With CCSD(T)//ωB97X-D3(BJ), we obtain for the gas-phase dissociation SiH(OMe) → SiH + OCH3 (remark: not checked against measurements) a BDE at 0 K of 4.68 eV.

Calculations on solid Ti(C4H9O)(C6H6NO)2(OiPr) (C4H9O has SMILES CC(C)C[O-], C6H6NO has SMILES [O-]Cc1ccccn1) (molecular crystal, space group P21/c, 4 formula units per primitive cell) with rev-vdW-DF2 (remark: this method missed its lab check on differences between like compounds; this functional's sublimation energies depend on the pseudopotentials) yield an E$_{sub}$ (no ZPE or thermal corrections) of 171.1 kJ/mol, a sublimation enthalpy at 298 K from the static energy with a −2RT correction of 166.1 kJ/mol, a cohesive energy of the crystal relative to unrelaxed molecules of 181.2 kJ/mol and an energy change on relaxing an isolated molecule from its crystal geometry of -10.2 kJ/mol.

Calculations on SiMe3(NMe2) adsorbed on a free monolayer of MoS2, with one top S in 16 missing (coverage 0.72 per nm², intact) with r2SCAN+rVV10 (remark: not checked against measurements) yield an E$_{ad}$ (negative values indicate attraction to the surface) of -0.61 eV.

With HSE06 on r2SCAN geometries, we obtain for an O atom (bonded to 1 Ga and 3 Zn; 2.89 Å from the defect) at interstitial H (charge -1; as H on metal; nearest metals Ga at 1.5 Å, In at 2.3 Å, Zn at 2.5 Å, Zn at 2.5 Å and Zn at 3.1 Å) in amorphous In-Ga-Zn oxide (In:Ga:Zn = 1:1:4) (remark: such values missed their lab check; a learned potential made the glass; usually not the lowest form at this charge; includes a lasting rearrangement of the glass) a C_Q(¹⁷O) of -3.36 MHz.

Calculations on MeSO3H adsorbed on Ru(0001), with a quarter layer of O in hcp hollows (2×2) (0.99 intact molecules per nm²) with rev-vdW-DF2 (remark: at best metastable, as a reacted form is lower in r2SCAN+rVV10) yield a closest bonding distance of adsorbate O to surface Ru of 2.18 angstrom.

With PBEsol + Boltzmann transport with a constant mean free path, we obtain for C15b MgCu$_{4}$Sn (after r2SCAN structural relaxation) (remark: the same calculation in r2SCAN missed its lab check; the mean Hall coefficient's sign depends on the scattering that is assumed) a 295 K ordinary Hall coeff. (low field, − for electrons, + for holes) of 3.67 ×10⁻¹⁰ m³/C.

Calculations on the aqueous conversion of [In(H2O)6]³⁺ (octahedral, singlet) to [In(H2O)7]³⁺ (capped trigonal prismatic, singlet) (balancing H2O in the liquid state) with LC-ωPBE-D3(BJ)/SMD//B3LYP-D4 with no outer waters (remark: not checked against measurements) yield a standard Gibbs energy change at 25 °C of 23.9 kJ/mol.

Calculations on Cl on O's site in amorphous In-Ga-Zn oxide (In:Ga:Zn = 4:2:3) (at an O site originally bonded to Ga at 1.82 Å, Zn at 1.97 Å, Zn at 2.02 Å, In at 2.26 Å, Fermi level at the conduction band minimum, against ½Cl2 and ½O2) with HSE06 (relaxed in HSE06) (remark: a learned potential made the glass; not checked against measurements; one site in one model; includes a lasting rearrangement of the glass) yield a formation energy at charge +1 of 1.97 eV and a formation energy at charge -1 of 3.44 eV.

Calculations on Ir3Si5 (P21/c) with RPBE//rev-vdW-DF2 (remark: on a k-mesh that can miss the band edges) yield a computed energy gap of 0.98 eV. In the lab, it shows a band gap of 1.2 eV (monoclinic, 300 K).

With optB88-vdW//rev-vdW-DF2, we obtain for the O-transfer step from adsorbed MoOCl$_{2}$ to the Mo(321) surface, MoOCl$_{2}$* → MoCl$_{2}$* + O* (remark: this method puts whole depositions too far uphill) an energy change of the surface reaction, each species adsorbed on its own of -0.49 eV.

With r2SCAN, we obtain for Sn-doped SiGe (F-43m, 7.3×10²⁰ cm⁻³, 3.12% of Ge sites substituted) (non-SOC calculation, ordered alloy host at its undoped r2SCAN lattice constants, periodic neutral impurity array) (remark: not checked against measurements) an undoped-host L-valley offset E$_{L}$ − E$_{c}$ of 0.421 eV and a L-valley energy shift with respect to the CB edge due to doping of 0.019 eV.

With rev-vdW-DF2, we obtain for the N-transfer step from adsorbed HCN to the Ni(111) surface, HCN* → CH* + N* (remark: not checked against measurements) an energy change of the surface reaction, each species adsorbed on its own of 0.06 eV.

With ωB97X-D3(BJ), we obtain for gaseous MoF3⁻ (quintet, anion of: molybdenum trifluoride) (remark: a ground state's spin is unsure) a zero point energy (ZPE) of 0.121 eV.

Calculations on the reaction O-Hf(C5H5)(NMe2)2* + O3 → O-Hf(NMe2)2(C5H5O3)* (oxidant's insertion; following O-H* + HfCp(NMe2)3 → O-Hf(C5H5)(NMe2)2* + HNMe2; the grafted Hf is bonded to two O of the surface) on hydroxylated monoclinic HfO2(-111), with 2.3 terminal OH and 2.3 bridging OH per nm² (1.31 nm² cell) with transition-state theory on HSE06-D3(BJ)//r2SCAN+rVV10 (remark: not checked against measurements; a barrierless path may exist; one determinant describes ozone poorly) yield a lg(r/s⁻¹) per free surface site, gas → TS, 1 Torr, 100 °C of -3.9, a lg(r/s⁻¹) per free surface site, gas → TS, 1 Torr, 200 °C of -2.7, a lg(r/s⁻¹) per free surface site, gas → TS, 1 Torr, 300 °C of -1.9 and a lg(r/s⁻¹) per free surface site, gas → TS, 1 Torr, 400 °C of -1.3.

Calculations on the reaction Si3H8* → SiH3SiHSiH3* + H* on Ni/Si-terminated NiSi(010) (axes b < a < c) with r2SCAN+rVV10//rev-vdW-DF2 (remark: the same calculation in rev-vdW-DF2 missed its lab check; an adsorbate has partly split; further bonds break past the saddle) yield a barrier height from the adsorbed reactant to the transition state of 0.22 eV.

With HISS, we obtain for Ag on Ti's site in rutile TiO2 (P42/mnm) (net spin 1 μB at charge -2 and 0 μB at charge -3) (remark: depends on the cell's size; the host also self-traps holes; such barriers missed their lab check, and real ones can be far lower) a ΔE$_{b}$ for h⁺ capture (Marcus), initial charge state -3 of 0.57 eV.

Calculations on the band of the antisymmetric N-H stretch of hydrogen-bonded NH2 bonded to Si (one mode per cell) at the reacting site before the step N-MoF5* + N2H4 → N-MoF4(NHNH2)* + HF (earlier: MoF6 binds at N-H and loses F as HF; one surface proton had also moved) on β-Si3N4(0001) with 6.0 NH2 and 6.0 NH per nm² (1.5 nm² cell) with r2SCAN+rVV10 (remark: such values missed their lab check in r2SCAN+rVV10; rough for a hydrogen-bonded group) yield an anharmonic vibrational frequency in the Morse approximation of 3416 1/cm.

Calculations on a C atom (bonded to 3 H and O) of intact adsorbed SiMe3(OMe) on clean RuAl(110) surface (areal coverage of 1.00 per square nanometer) with RPBE ΔSCF on r2SCAN+rVV10 geometries (remark: its lab check passed, but had no case like this; at best metastable, as a reacted form is lower) yield a C 1s core-level binding energy relative to E$_{F}$ (calibrated against one experimental peak) of 286.28 eV.

With LAK ΔSCF on r2SCAN geometries, we obtain for a Ga atom (neighbours O at 1.80, 1.82, 1.83 and 1.84 Å; nearest metal Ga at 3.04 Å) in a-In–Ga–Zn–O with cation ratio In:Ga:Zn = 1:3:2 (pristine, quenched model 1) (remark: not checked against measurements; a learned potential made the glass) a Ga 2p binding energy relative to the average for gallium in the defect-free film of -0.21 eV.

With r2SCAN, we obtain for diffusion of interstitial Ti in gallium nitride (path: the lowest for long-range travel within one plane, charge +2) (remark: a change of spin could lower the barrier; the supercell may bias an open shell's anisotropy; not checked against measurements) a lowest principal value of the elastic dipole difference, saddle point minus orientation-averaged ground state (positive = expansive) of -0.3 eV, an intermediate principal value of the saddle-point elastic dipole tensor relative to the orientation-averaged ground state (positive = expansive) of 8.1 eV and a largest eigenvalue of ΔP$_{ij}$ = P$_{ij}$(saddle) − ⟨P$_{ij}$(ground state)⟩ averaged over orientations (positive for lattice expansion) of 16.6 eV.

With r2SCAN with semicore states, we obtain for an In atom (bonded to 5 O at 2.07 to 2.26 Å) in amorphous InGaZnO4 (cooled at 3 K/ps) (defect-free, quenched sample 8) (remark: such values missed their lab check, which had only other elements; a learned potential made the glass; the sign means little, as η is near 1) a ¹¹⁵In nuclear quadrupole coupling constant (C_Q) of -172 MHz.

Calculations on the initial uptake of Si2H6 with no inhibitor on (2×1)-reconstructed Si(100) with each dimer atom capped by a single Cl compared with amorphous SiO$_{2}$ bearing 4.1 OH/nm² (precursor pressure of 10 Pa) with transition-state theory on optB88-vdW//r2SCAN+rVV10 (no better than guessing on published processes) (remark: r2SCAN+rVV10 missed its lab check on sticking probabilities; first steps on ideal surfaces, not a film's selectivity; one patch of a glass that a learned potential made; the limits are for a further step that takes 1 s or no time; the slab has a lower form; this approach missed its lab check on selectivity; uptake on Cl-terminated Si is rough) yield a lower limit of the log10 uptake rate ratio (Cl-terminated Si/SiO$_{2}$) at 400 °C of -8.3, a lower limit of the log10 uptake rate ratio (Cl-terminated Si/SiO$_{2}$) at 500 °C of -7.0, a lower limit of the log10 uptake rate ratio (Cl-terminated Si/SiO$_{2}$) at 600 °C of -6.1, an upper limit on the base-10 logarithm of the ratio of precursor uptake rates on chlorine-passivated silicon versus SiO$_{2}$ at 400 °C of -2.0, an upper limit on the base-10 logarithm of the ratio of precursor uptake rates on chlorine-passivated silicon versus SiO$_{2}$ at 500 °C of -1.6 and an upper limit on the base-10 logarithm of the ratio of precursor uptake rates on chlorine-passivated silicon versus SiO$_{2}$ at 600 °C of -1.3.

With HSE06-D3(BJ)//r2SCAN+rVV10, we obtain for the reaction O-SiMe3* + Hf(NEtMe)4 → O-Hf(NEtMe)3* + SiMe3(NEtMe) (inhibitor's displacement; following O-H* + SiMe3(NMe2) → O-SiMe3* + HNMe2; the grafted Si is bonded to one O of the surface) on α-cristobalite SiO$_{2}$(101) with 4.9 single Si-OH groups per nm² (lateral cell area of 1.63 nm²) (remark: not checked against measurements; other bonds change too) a reaction energy with both reactants and products at infinite separation of -1.86 eV and a reaction energy ΔE, separated reactants → adsorbed products (before desorption) of -0.78 eV.

Calculations on the Fe + Sr system (two neutral atoms in free space) (lowest potential curve found, separated-atom asymptote set to zero) with scalar-relativistic LDA (remark: not checked against measurements) yield a pair potential V(r) at r = 2 Å of -0.868 eV, a pair potential V(r) at r = 2.2 Å of -1.294 eV and a pair potential V(r) at r = 2.4 Å of -1.048 eV.

With PBEsol, we obtain for L12 TiIr$_{3}$ (Pm-3m) (remark: not checked against measurements) a square of the Drude plasma energy, (ħω_p)² of 37.4 eV².

Calculations on an isolated slab with 6 metal-atom layers built from bulk antipolar Pbca ZrO$_{2}$ in the (010) orientation (clean surfaces, biaxial strain ε = -1.5%, indices of the 10.1 × 5.3 × 5.1 Å bulk cell) with r2SCAN+rVV10 (remark: not checked against measurements) yield a σ$_{11}$ for bulk material strained to match the film (axis 1 along the 5.01 Å in-plane cell edge, tension positive) of -5.94 GPa, a bulk stress σ$_{yy}$ at the same strain (y in-plane and perpendicular to the 5.01 Å cell edge, tension positive) of -5.47 GPa, an absolute in-plane shear stress of the equally strained bulk along the 5.01 Å lattice vector of 0.01 GPa, a surface stress σ$_{s}$ parallel to the 5.01 Å side of the cell (+ tensile, − compressive) of 1.15 N/m, an in-plane surface stress normal to the 5.01 Å lattice vector (positive = tensile) of -0.35 N/m and an absolute off-diagonal component of the surface stress tensor, with one axis along the 5.01 Å cell edge of 0.00 N/m.

With LAK with a full core hole on r2SCAN geometries, we obtain for an O atom (neighbours Ga at 1.83 Å (which has 5 O), In at 2.10 Å (5 O), In at 2.16 Å (4 O); 3.34 Å from the defect) at an O vacancy (charge 0; the missing O was bonded to 3 In and 1 Zn; nearest metals In at 1.7 Å, In at 1.8 Å, In at 2.7 Å, Zn at 2.7 Å and In at 3.6 Å) in a-In–Ga–Zn–O with cation ratio In:Ga:Zn = 5:1:3 (broadened by 1 eV, energy scale aligned to the experimental peak of ZnO) (remark: not checked against measurements; a learned potential made the glass) a X-ray absorption cross-section σ at O K-edge peak 1 of 3 of 0.85 Mb, a cross section at the 2nd of 3 maxima in the O K-edge NEXAFS of 0.87 Mb and a maximum cross-section of the 3rd of 3 peaks in the O K-edge absorption spectrum of 0.35 Mb.

With HSE06-D3(BJ)//r2SCAN+rVV10, we obtain for the reaction La* + F* + Hhfac(g) → La(hfac)* + HF(g) at a top La atom (originally bonded to 9 F) on LaF3(0001) (1.33 nm² cell) (remark: not checked against measurements) a ligand uptake energy (negative = exothermic) of -0.38 eV.

With B2GP-PLYP-D3(BJ)//ωB97X-D3(BJ), we obtain for the gas-phase ion-pair formation e⁻ + BMe2(iPr) → BMe2⁺ + iPr⁻ + e⁻ (remark: not checked against measurements) a thermochemical threshold at 0 K of 10.33 eV.

Calculations on a C atom (in C2H3O; bonded to 3 H and C) of reacted acetic acid (split into C2H3O (on Co and Si) and OH (on Si)) on adsorbate-free CoSi$_{2}$(111) cut to expose an intact Si-Co-Si sandwich layer (areal coverage of 0.91 per square nanometer) with r2SCAN on r2SCAN+rVV10 geometries (remark: other products may be lower) yield a Bader effective charge of carbon in the ground state of -0.02 e, a Bader charge of C with the core hole (hole charge included) of -1.13 e and an increase in the adsorbate's Bader electron population with the core hole (an overestimate of the charge transfer) of 0.59.

With PBE0-D3(BJ)//ωB97X-D3(BJ), we obtain for the gas-phase dissociation Ni(OH)(acac) → Ni(OH) + acac (acac: acetylacetonato) (remark: not checked against measurements) a BDE at 0 K of 4.19 eV.

Calculations on the dissociation of AlCl3(OH2) into AlCl2(OH2) and Cl in the gas phase with PBE0-D3(BJ)//ωB97X-D3(BJ) (remark: not checked against measurements) yield a BDE at 0 K of 5.10 eV.